Computed values

We ran HSE06 on Cl on O's site in amorphous Ga2O3 (mean over sites) (remark: a learned potential made the glass; not checked against measurements) and found that its transition level below conduction band (+1/-1) is 0.06 eV. When self-trapped holes (a peroxide at charge +2) in amorphous In-Ga oxide (In:Ga = 1:5) (on atoms within a few Å of an O site at the top of the valence band, originally bonded to Ga at 1.77 Å, Ga at 1.81 Å) is calculated with r2SCAN (remark: a learned potential made the glass; not checked against measurements, and a related check on crystals missed; one site in one model; the holes would rather be in the valence band), the transition level below conduction band (+2/0) is 1.75 eV and the transition level above valence band (+2/0) is -0.08 eV. When interstitial oxygen in amorphous indium gallium zinc oxide (In:Ga:Zn = 1:4:1) (site forming a peroxide O–O dimer in charge state 0, first O bound to In (2.19 Å) and In (2.19 Å), second to Ga (1.87 Å) and In (2.27 Å)) is calculated with HSE06 (remark: a learned potential made the glass; not checked against measurements, and a related check on crystals missed; a single hole may be bound too weakly; one site in one model; includes a lasting rearrangement of the glass; a lower form of another sort isn't counted), the transition level below conduction band (0/-1) is 0.98 eV, the transition level below conduction band (-1/-2) is 1.81 eV, the transition level above valence band (0/-1) is 1.84 eV and the transition level above valence band (-1/-2) is 1.00 eV. When a-InGaZnO (In:Ga:Zn = 2:3:1) with one O atom replaced by N (avg. of 3 sites, 2 In + 2 Ga around the substituted O position) is calculated with HSE06 (remark: a learned potential made the glass; not checked against measurements, and a related check on crystals missed; a single hole may be bound too weakly), the transition level below conduction band (0/-1) is 1.26 eV and the transition level above valence band (0/-1) is 1.30 eV. We ran r2SCAN on F_O in amorphous In-Zn oxide (In:Zn = 5:1) (on a threefold-coordinated O site with In neighbors at 2.04, 2.06 and 2.08 Å in the pristine host) (remark: a learned potential made the glass; not checked against measurements; one site in one model; the ion has left its site, so it's more like an interstitial near a neutral vacancy; in a larger cell the conduction band may take its electrons; a lower form of another sort isn't counted) and found that its transition level below conduction band (+1/-1) is -0.87 eV. We ran HSE06 on a-InGaZnO (In:Ga:Zn = 3:2:1) with one O atom replaced by F (fourfold-coordinated O site, originally 1.89 Å from Ga, 1.94 Å from Zn, 2.18 and 2.49 Å from two In) (remark: a learned potential made the glass; not checked against measurements; one site in one model) and found that its transition level below conduction band (+1/-1) is -1.33 eV. We ran HSE06 (relaxed in HSE06) on a-InGaZnO (In:Ga:Zn = 1:1:2) with one O atom replaced by N (on a threefold-coordinated O site with Ga (1.86, 1.88 Å) and Zn (1.99 Å) neighbors in the pristine host) (remark: a learned potential made the glass; not checked against measurements, and a related check on crystals missed; one site in one model; includes a lasting rearrangement of the glass) and found that its transition level below conduction band (+1/0) is 1.62 eV, its transition level above valence band (+1/-1) is 1.24 eV and its transition level above valence band (+1/0) is 0.84 eV. We ran HSE06 (relaxed in HSE06) on nitrogen substituting for oxygen in amorphous InGaZnO4 generated with a cooling rate of 3 K/ps (averaged over sites) (remark: a learned potential made the glass; not checked against measurements, and a related check on crystals missed) and found that its transition level below conduction band (+1/0) is 0.95 eV, its transition level below conduction band (0/-1) is 0.99 eV, its transition level above valence band (+1/-1) is 1.68 eV, its transition level above valence band (+1/0) is 1.70 eV and its transition level above valence band (0/-1) is 1.66 eV.